When the first transition state in the aqueous cleavage of the Si-Si bond of SiH(SiH3)2-SiH3 (a cluster model of silicon) by HF (1 further explicit water, etchant at 1 mol/L, associative path; at this point: Si-F forms and H transfer) is calculated with ωB97M-V/SMD//B3LYP-D4, the Wiberg bond index of the Si–Si bond to the leaving group is 0.95, the IAO charge on the central Si atom is 0.39 e, the leaving Si atom charge (IAO) is 0.36 e and the WBI of the forming Si–F bond is 0.29.

We ran ωB97M-V/SMD//B3LYP-D4 on the intermediate in the aqueous cleavage of the Si-Si bond of SiHF2-SiH3 (a cluster model of silicon) by acid hydrolysis with H3O⁺ (3 further explicit waters, etchant at 1 mol/L, associative path; at this point: adduct) and found that its Wiberg bond index of the Si–Si bond to the leaving group is 0.92, its IAO charge on the central Si atom is 1.31 e, its leaving Si atom charge (IAO) is 0.30 e and its Wiberg bond order of the new Si–O bond is 0.62.

When the intermediate in the aqueous cleavage of the Si-Si bond of SiF3-SiH2PH2 (a cluster model of phosphorus-doped silicon) by HF (3 further explicit waters, etchant at 1 mol/L, associative path; at this point: adduct) is calculated with ωB97M-V/SMD//B3LYP-D4, the Wiberg bond index of the Si–Si bond to the leaving group is 0.83, the IAO charge on the central Si atom is 1.68 e, the leaving Si atom charge (IAO) is 0.25 e and the Wiberg bond order of the new Si–O bond is 0.32.

When the third intermediate in the aqueous cleavage of the Si-Si bond of SiF3-SiH(SiH3)2 (a cluster model of silicon) by water (3 further explicit waters, in pure water, associative path; at this point: adduct) is calculated with ωB97M-V/SMD//B3LYP-D4, the Wiberg bond index of the Si–Si bond to the leaving group is 0.86, the IAO charge on the central Si atom is 1.68 e, the leaving Si atom charge (IAO) is -0.09 e and the Wiberg bond order of the new Si–O bond is 0.66.

When the second transition state for aqueous F⁻ cleaving the Si-Si bond of the Si model cluster Si(SiH₃)(OH)₂-SiH₃ (6 further explicit waters, etchant at 1 mol/L, associative path; at this point: Si-Si breaks) is calculated with ωB97M-V/SMD//B3LYP-D4, the Wiberg bond index of the Si–Si bond to the leaving group is 0.24, the IAO charge on the central Si atom is 1.48 e and the leaving Si atom charge (IAO) is -0.23 e.

When the initial TS of Si–Si bond oxidation in SiH(SiH₃)₂–SiH₃ (silicon cluster model) by HO₂⁻ in aqueous solution (6 further explicit waters, etchant at 1 mol/L, multistep oxidation; at this point: Si-O forms) is calculated with ωB97M-V/SMD//B3LYP-D4, the Wiberg bond index of the Si–Si bond to the leaving group is 0.98, the IAO charge on the central Si atom is 0.01 e and the leaving Si atom charge (IAO) is 0.46 e.

We ran ωB97M-V/SMD//B3LYP-D4 on the transition state in the aqueous oxidation of the Si-Si bond of SiH2F-SiH3 (a cluster model of silicon) by H2O2 with HF (3 further explicit waters, etchant at 1 mol/L, its parts already together, one-step oxidation; at this point: 3 Si-O bonds form, Si-Si breaks, O-O breaks and 4 H transfers) and found that its Wiberg bond index of the Si–Si bond to the leaving group is 0.77, its IAO charge on the central Si atom is 1.02 e and its leaving Si atom charge (IAO) is 0.34 e.

We ran ωB97M-V/SMD//B3LYP-D4 on the first transition state in the aqueous cleavage of the Si-Si bond of SiH2-SiH2 in the ring SiH2(SiH2)5 (a cluster model of amorphous silicon) by HF (3 further explicit waters, etchant at 1 mol/L, associative path; at this point: Si-F forms and 2 H transfers) and found that its Wiberg bond index of the Si–Si bond to the leaving group is 0.83, its IAO charge on the central Si atom is 0.47 e, its leaving Si atom charge (IAO) is 0.07 e and its WBI of the forming Si–F bond is 0.25.